Computed values

Hf3ZrS5Se3 (Pm), uniaxial [100] strain of +4.5%, laterally clamped | GLLB-SC | hole effective mass (harmonic mean over directions) 0.364 m_0
Hf2Ti7 (Amm2), +2% uniaxial strain along [100] | SCAN | electronic DOS in a window of about ±0.2 eV centered on the Fermi energy 0.839 states/eV per atom
SnBiSbTe4, isolated sheet, ε_biax = +2% in plane | DFT-PBEsol | nearest-neighbor distance averaged over all atoms 3.051 Å | thickness between the outermost atoms 10.89 Å | minimum distance from Sb to its nearest neighbors 2.961 Å | maximum first-shell bond length around antimony 3.223 Å
B2 NiMn (Pm-3m), +1% isotropic strain within the (001) plane | DFT-PBE (remark: without LO-TO splitting) | maximum zone-center phonon frequency (no LO-TO splitting) 242 cm-1
Ga3Al4P4As3 (R3m) | MACE-MPA-0 (machine-learned potential) | mean atomic volume 21.9 Å^3/atom
laitakarite (Bi4Se3), +3% isotropic strain within the (11-20) plane | GFN1-xTB (tight binding) | energy difference ΔE with respect to the unstrained lattice 15.78 meV per atom | mean in-plane stress σ∥ (positive = tensile) 2.628 GPa
BeZnSeTe (P3m1), +0.75% isotropic strain within the (0001) plane | optB88-vdW | mean atomic volume 23.5 Å^3/atom
TiMo3 intermetallic (Pm-3n) | EAM (force field) | B0 227 GPa
HfGeSi2O8 (Pmmm), at 5 gigapascals | DFT-r2SCAN | maximum first-shell bond length around oxygen 1.959 Å | volumetric change -1.834 %
CrVO3 (chromium vanadium oxide) (R3) | DFT-PBE | crystallographic density Dx 5.095 g/cm^3 | nearest-neighbor distance averaged over all atoms 1.963 Å | lattice parameter a 4.951 Å | c-axis length 13.90 Å | average distance from the Cr site to its 6 nearest neighbors 2.008 Å
LaAlInN3 (lanthanum aluminum indium nitride) (P3m1) | PET-MAD-S 1.6 (machine-learned potential) | isotropic shear modulus μ (Hill approximation) 49.50 GPa | VRH-averaged elastic modulus E 134.8 GPa | elastic stiffness coefficient c11 238.1 GPa | elastic stiffness coefficient c12 141.5 GPa | elastic stiffness coefficient c13 91.76 GPa | elastic stiffness coefficient c33 337.4 GPa
MoSe2 (molybdenum selenide), isolated sheet, at the lattice parameters of MoS2 | DFT-PBE | electron affinity (EA) 3.78 eV